r2SCAN gives Hf1 P1 Rh1 (No. 62) a volume of 14.9 Å³/atom. In experiments on Mg2Sn (Fm-3m), the shear modulus is 34.2 GPa (Voigt average from measured stiffnesses). r2SCAN predicts that cubic magnesium stannide has a shear modulus of 37 GPa and a tensile modulus of 87 GPa. HSE06 predicts that NaSrLaBr6 (P3) has a heat of formation of -2.14 eV atom⁻¹. r2SCAN predicts that Ca2 Ga7 Zn1 (No. 115) has a crystal density of 5.41 g/cm^3, a ΔE vs. competing phases of 1 meV atom⁻¹, an E_coh of 2.98 eV atom⁻¹ and a density of states at the Fermi energy of 0.21 per eV per atom. r2SCAN predicts that Al1 Bi1 Cd1 Te1 (No. 160) has a heat of formation of -0.29 eV atom⁻¹. r2SCAN gives the (20-25) surface of Fe4Zn (R-3m) a surface energy per unit area of 2.14 J m-2. Meep, on r²SCAN+rVV10 predicts that La4 Te3 Tl1 (No. 139) has a WGP ER (λ = 365 nm) of 14.7 dB and a transmission of the wire grid at 365 nm of 72 %. r2SCAN gives Cu2 In2 S3 Te1 (No. 5) a volume of 23.2 Å³/atom. r²SCAN+U gives BaMnO2I (Cmcm) a heat of formation of -2.33 eV atom⁻¹. r²SCAN+rVV10 predicts that Bi1 Hg1 Sb1 (No. 160) has a crystal density of 9.08 g/cm^3, an E_coh of 1.95 eV atom⁻¹ and a density of states at the Fermi energy of 0.213 per eV per atom. r2SCAN predicts that magnesium silver antimonide (No. 216) has a heat of formation of -0.27 eV atom⁻¹. QSGW predicts that Ag1 Ga1 Se4 Zn2 (No. 121) has a calculated Eg of 2.51 eV. Measurements on Li2PbGeS4 (I-42m) find a density of 4.244 g/cm³ (tetragonal, 173 K, calculated from X-ray cell). r2SCAN predicts that Li2PbGeS4 (I-42m) has a crystal density of 4.18 g/cm^3, a ΔE vs. competing phases of -14 meV atom⁻¹ and an E_coh of 3.66 eV atom⁻¹. r2SCAN predicts that minrecordite CaZn(CO3)2 has a heat of formation of -2.00 eV atom⁻¹. r²SCAN, from the optical spectrum predicts that Si4 Y2 Zr3 (No. 14) has an intraband plasma frequency of 2.17 eV. HSE06 gives Tl2GeS3 (P-1) a net magnetic moment μ of 0.00 μB per atom.